Simulation summary

1. amorphous mixed oxide of indium, gallium and zinc in the atomic proportions 3:1:1, O atom (neighbours In at 2.03 Å (which has 6 O), In at 2.05 Å (6 O), In at 2.10 Å (6 O)), defect-free, melt-quenched sample 8, broadened by 1 eV, energy scale aligned to the experimental peak of ZnO: r2SCAN with half a core hole (remark: not checked against measurements; a learned potential made the glass) absolute height of the 1st of 4 peaks in the oxygen K-edge absorption spectrum 0.94 Mb, O K-edge XANES peak height (absolute cross section, 2nd of 4 peaks) 0.82 Mb, peak absorption cross section σ_peak at the oxygen K edge (3rd peak out of 4) 0.77 Mb, O K-edge NEXAFS peak height (absolute cross section, 4th of 4 peaks) 0.82 Mb
2. SiH3N(C(CH3)(NCH(CH3)2))(CH(CH3)2) adsorbed on Ni/Si-terminated NiSi(010) (axes b < a < c): r2SCAN+rVV10//rev-vdW-DF2 (remark: the same calculation in rev-vdW-DF2 missed its lab check; a lower, chelated state may have been missed) Ead (negative = bound) -2.70 eV, E_f (vs. CH₄(g), NH₃(g), SiH₄(g), H₂(g)) 4.69 eV
3. C (Fd-3m), interstitial Na at the 90° Shockley partial, Burgers vector 1/6⟨112⟩, line along ⟨110⟩, glide plane (111), core structure: glide set, with the double-period reconstruction, one defect per 10.1 Å of line: HSE06 on r2SCAN geometries (remark: not checked against measurements) 0/-1 charge-state transition energy in the bulk crystal, away from the dislocation, referenced to the bulk valence band edge 4.44 eV
4. low-quartz SiO₂ (0001) surface covered with geminal silanols at 9.7 OH groups per nm², etch step (*O)SiCl3 + HCl(g) → *OH + SiCl4(g) (HCl breaking the last Si-O back bond; once the site has reacted with 1 HCl), periodic slab with a lateral area of 1.44 nm²: RPBE//r2SCAN+rVV10 (remark: not checked against measurements) reactant adsorption energy (negative if bound) 0.02 eV, ΔE (separated reactants → separated products) -1.29 eV, reaction energy from separated reactants to adsorbed products -0.96 eV, desorption energy of the gas-phase product -0.33 eV
5. CdSe (F4̄3m), under uniaxial tension along [100], all other stress components relaxed: r2SCAN (remark: not checked against measurements; in r2SCAN an instability sets in before the peak) nominal tensile strain at the stress maximum 47.5 %
6. gaseous Ru(CO)3, name: tricarbonylruthenium: binary-encounter-Bethe (BEB) theory on G0W0 levels//ωB97X-D3(BJ) (remark: not checked against measurements) k_ion (Maxwellian electrons, kBT = 2 eV) 7.9e-16 m³/s, k_ion (Maxwellian electrons, kBT = 3 eV) 4.6e-15 m³/s, k_ion (Maxwellian electrons, kBT = 5 eV) 2.4e-14 m³/s, k_ion (Maxwellian electrons, kBT = 10 eV) 1.1e-13 m³/s
7. oxidation of the Si–Si bond in the silicon cluster model SiH(SiH₃)₂-SiH₃ by HO₂⁻ in aqueous solution, 4 additional explicit water molecules, 1 M etchant, stepwise oxidation: ωB97M-V/SMD//B3LYP-D4 (remark: this method missed its lab check) Gibbs free energy of the reactant complex relative to the separated reactants at 25 °C 26.8 kJ/mol, ΔG‡(TS1) vs. separated reactants (Si–O formation, 25 °C) 33.1 kJ/mol, Gibbs energy of the uncleaved intermediate referenced to infinitely separated reactants at 25 °C 19.8 kJ/mol, Gibbs free energy change from the separate reactants to transition state 2 (Si–O bond formation, Si–Si and O–O bond rupture, H transfer) at 25 °C 51.4 kJ/mol, relative free energy of the product complex (PC) at 25 °C, with the sum of the isolated reactants set to zero -479.6 kJ/mol
8. Cu (Fm3̄m), isolated 1.07 nm thick (100) slab, thickness: 6 atomic layers, top-side adsorbate: ordered Cl at 7.8 atoms/nm², temperature: 300 K, transport direction: [011]: PBEsol on rescaled r2SCAN geometries (remark: not checked against measurements) ballistic electrical conductance per unit transverse length 9.25 G₀/nm, Sharvin conductance per unit area 0.670 ×10¹⁵ S/m², specific ballistic conductance (G/A) divided by its bulk value 0.567, bulk-normalized conductivity (CRTA, same τ as bulk) 0.465, ballistic conductance relative to the clean film along the same crystal direction 0.583
9. In₂O₃ in the amorphous state, O atom (bonded to 4 In at 2.07 to 2.28 Å) (the higher in coupling of 2 such), defect-free quenched configuration #6: LAK on r2SCAN geometries (remark: such values missed their lab check; a learned potential made the glass) electric quadrupole coupling constant C_Q of the O-17 nucleus 2.01 MHz
10. amorphous SnO₂ with one added Ru atom, net charge +4, mean of the cells: r2SCAN (remark: not checked against measurements; a learned potential made the glass; charge or spin leaves the guest in some cells; an electronic state is unsure; a saddle is unconfirmed; a lower path may be missing) energy barrier to migrate 10 Å from the most stable site 8.20 eV
11. Ni(111) (clean surface), ordered monolayer of the thiol C11H24S (R-SH → RS* + ½ H2, R = undecyl), 3.85 × 10¹⁴ molecules/cm², 1 per cell: optB88-vdW on rev-vdW-DF2 geometries (remark: not checked against measurements; noisy by about 0.05 eV) Φ_bare 5.39 eV
12. Pt(111) surface, no adsorbates or surface termination groups, reaction OMe* → H2C=O* + H* (ligand's decomposition on a metal; following MeOH → OMe* + H), 1.07 nm² slab cell: rev-vdW-DF2//r2SCAN+rVV10 (remark: its electronic state is in doubt) reaction barrier 0.15 eV, backward reaction barrier 0.34 eV
13. anatase-phase TiO₂ with 1 Ti replaced by Dy and 1 O replaced by F in a cell of 16 formula units, unstressed, most stable arrangement identified, Pm space group: r2SCAN+rVV10 (remark: not checked against measurements; functionals give different space groups) effective coordination number of Dy 5.8, maximum Dy displacement from the ideal position 0.02 Å, maximum O displacement from the ideal position 0.38 Å, maximum F displacement from the ideal position 0.62 Å
14. YAl₃N₄ (Cm), Sr replacing Al (Sr_Al), ordered-alloy cell, site 2a, N coordination number 4, mean interatomic distance to these N atoms 1.96 Å: r2SCAN with HSE06 band edges + a polaron self-interaction correction (remark: a lower state may be missing; may be too deep; the host's gap may be too narrow; this method missed its lab check) (0/−1) thermodynamic transition level above the valence band edge 0.67 eV, (0/−1) thermodynamic transition level below the conduction band edge 3.04 eV
15. 1.5% biaxially compressed Al(111): RPBE work function 4.03 eV
16. a-Ga-Zn-O (cation ratio Ga:Zn = 1:2), Zn atom (bonded to 3 O; 3.28 Å from the defect) at an O vacancy (charge +2; the missing O was bonded to 1 Ga and 3 Zn; nearest metals Zn at 2.3 Å, Zn at 2.8 Å, Zn at 3.3 Å, Zn at 3.3 Å and Zn at 3.6 Å): r2SCAN (remark: not checked against measurements; a learned potential made the glass; includes a lasting rearrangement of the glass; without the cell's charged background, about 0.2 eV higher per unit of positive charge; with the core hole its sign may differ) Zn 1s binding energy shift without final-state effects, relative to the Zn average in the defect-free film 0.24 eV, initial-state Zn 1s core-level binding energy shift relative to the same atom in the defect-free structure -0.26 eV
17. Ni₃Al (Pm3̄m), phosphorus trapped by the nickel vacancy: r2SCAN+rVV10 on rescaled r2SCAN geometries (remark: not checked against measurements; run without spin, though r2SCAN would give the crystal moments) log₁₀(N_vac/N_host) for a trapped P fraction of 0.5 at T = 100 °C -47.3, log₁₀(N_vac/N_host) for a trapped P fraction of 0.5 at T = 400 °C -26.9, log₁₀(N_vac/N_host) for a trapped P fraction of 0.5 at T = 800 °C -17.4
18. pristine In₀.₅Ga₀.₅As(110), Cl atom (in Cl3Si; bonded to Si; one of 3 alike) of reacted SiCl4 (split into Cl3Si (on As) and Cl (on Ga)), coverage = 0.69/nm2: HSE06 ΔSCF on r2SCAN+rVV10 geometries (remark: its lab check passed, but had no case like this; the alloy is an ordered stand-in; other products may be lower) Cl 2p3/2 BE (vs. E_vac of the adsorbate-free surface, one-point calibration to experiment) 204.88 eV
19. elementary step CH₃CHCH₂* + * → CH₂CHCH₂* + H* on Ni₂Al₃(101̄1) with Al termination: harmonic transition-state theory on r2SCAN+rVV10//rev-vdW-DF2 (remark: the same calculation in rev-vdW-DF2 missed its lab check on barriers) log10 of the forward rate coefficient in s⁻¹ at 200 °C 2.8, log10 of the forward rate coefficient in s⁻¹ at 300 °C 4.6, log10 of the forward rate coefficient in s⁻¹ at 400 °C 5.8, log₁₀(k_−1/s⁻¹), reverse step, per site with θ = 1 for each reacting adsorbate, T = 300 °C 3.2, log10 of the probability of reaction per surface impingement from the gas at 300 °C 0.0
20. amorphous mixed oxide of indium, gallium and zinc in the atomic proportions 3:2:1, Zn atom (bonded to 4 O at 1.92 to 2.04 Å), defect-free quenched configuration #7: r2SCAN with semicore states (remark: such values missed their lab check; a learned potential made the glass) C_Q (e²qQ/h) of ⁶⁷Zn 26.4 MHz
21. Si vacancy near the SiO₂ interface with fully relaxed (001)-oriented Si₀.₂₅Ge₀.₇₅, in the Si₀.₂₅Ge₀.₇₅, 2.4 Å away from interface 1, site bonded to 2 germanium and 2 silicon atoms: TASK (remark: one site in one model; includes a wider rearrangement of the stack; the same calculation in HSE06 missed its lab check) thermodynamic charge-state transition energy (0/-1) from the valence band top of Si₀.₂₅Ge₀.₇₅ 0.00 eV
22. C on O's site with added H near the interface of amorphous Al2O3 on β-Ga2O3(-201), site 3.4 Å deep in the β-Ga₂O₃ layer from interface 1: r2SCAN (remark: one site in one model; includes a wider rearrangement of the stack; an unsure charge correction; not checked against measurements) E_bind of H (isolated-atom reference, positive = stable against loss of the atom), same charge +3 with and without the atom 3.20 eV
23. hexagonal GeO₂, P-Y pair (P_Ge–Y_Ge), charge 0, C1 symmetry, local vibrational mode: the 3rd highest of 9, mainly a stretch of O-P: r2SCAN (remark: its lab check passed, but had no case like this; may lie within the host's longitudinal optical band) ν_harm 1037 cm-1
24. HfSiO4 (I41/amd), P on Si's site next to a vacancy of Si, charge 0, spin 1/2, about C1 symmetry, nucleus: O with 1 O at 1.31 Å and 2 Hf at 2.18 to 2.29 Å, 1.31 Å from the atom with the most spin: PBEsol on HSE06 geometries isotropic part of the ¹⁷O hyperfine tensor -10.9 MHz, ¹⁷O dipolar hyperfine coupling T (A∥ = a_iso + 2T) -48.3 MHz, nuclear quadrupole coupling constant of ¹⁷O -12.8 MHz, integrated spin magnetization in the atom's Voronoi volume 0.284 electrons